Simulation summary

AlN(10$\bar{1}$0) fully covered with Al–NH$_{2}$ and N–H groups (one adsorbate per top-layer Al or N), band of the rock of NH2 bonded to Hf (2 modes per cell) at the reacting site after the step N-H* + N-Hf(NH2)3* → (N)2Hf(NH2)2* + NH3 (earlier: HfCl4 binds at N-H and loses Cl as HCl, then NH3 replaces the grafted group's Cl with NH2, releasing HCl (three times)), 0.9 nm² supercell by r²SCAN+rVV10 (remark: the product may have lower forms; less sure, as it couples to atoms that were held) -> intensity-weighted mean harmonic frequency 548 1/cm
α-quartz SiO$_{2}$ (P3$_{2}$21), complex of oxygen-site sulfur and silicon-site magnesium (S$_{\mathrm{O}}$–Mg$_{\mathrm{Si}}$), q = -1, S = 1/2, approximately C1 symmetry by DD-PBE0 on HSE06 geometries -> total magnesium spin population 0.00 electrons, total oxygen spin population 0.16 electrons, total sulfur spin population 0.82 electrons, total silicon spin population 0.02 electrons
amorphous InGaZnO4, reaction Ga-O + NH3 → Ga-NH2 + H-O of one molecule with one Ga-O bond, mean over 3 typical bonds by r²SCAN on r²SCAN+rVV10 geometries (remark: the same calculation in r2SCAN+rVV10 missed its lab check on reaction energies; a learned potential made the glass; the search is unsure in glasses with a metal; at some sites the attacked bond doesn't fully break; at some sites it includes a lasting rearrangement of the glass) -> reaction energy relative to the gas-phase molecule and the pristine glass (negative = exothermic) 2.11 eV
NiSi$_{2}$ (375) surface, CaF2 type, unreconstructed, vicinal of (111), intact Si-Ni-Si terrace layer, 3rd lowest-energy edge (PBEsol, midpoint μ), min. CN = 4 at Ni, ΔN_Si = −1 per period vs. bulk + terraces by DFT (PBEsol) (remark: not checked against measurements) -> work function 4.59 eV
zero-bias junction of FE Hf$_{0.5}$Zr$_{0.5}$O$_{2}$(001) (Pca2_1) with W-terminated WN(0001) on both sides, idealized single-domain stack with sharp interfaces, ordered alloy film of 8 cation planes, its in-plane lattice imposed on WN (NiAs prototype), polarization taken as the change from cubic fluorite by RPBE on r²SCAN+rVV10 geometries (remark: the same calculation in r2SCAN+rVV10 missed its lab check; the electrode is strained by up to 7.2%; sensitive to spin; includes any change in the interface's bonding) -> switching-induced shift of the electron injection barrier (P away from minus toward the electrode) -0.16 eV
ordered Mg$_{0.5}$Zn$_{0.5}$Se (P$\bar{4}$m2), zinc-site iridium (Ir$_{\mathrm{Zn}}$), ordered alloy by HSE06 hybrid DFT -> nearest-neighbour Ir–Se distance, charge state +2 2.36 Å, Ir dopant offset from the lattice site at q = +2 0.13 Å, nearest-neighbour Ir–Se distance, charge state +1 2.43 Å, Ir dopant offset from the lattice site at q = +1 0.02 Å, nearest-neighbour Ir–Se distance, charge state 0 2.48 Å, Ir dopant offset from the lattice site at q = 0 0.00 Å
HCOOH* → HCOO* + H* on Rh(111) precovered with 1.3 hfac nm⁻², 1.57 nm² cell, hfac: hexafluoroacetylacetonate by RPBE//rev-vdW-DF2 (remark: not checked against measurements) -> reaction energy with each species adsorbed separately -0.39 eV
atomic Al adsorbed on Al/Co-terminated CoAl(110) precovered with 14.3 Al per nm², 0.91 nm² surface supercell by rev-vdW-DF2 -> net Bader charge of the adsorbate -0.07 e, work function change upon adsorption, ΔΦ -0.17 eV, highest harmonic vibrational frequency of the adsorbate 259 1/cm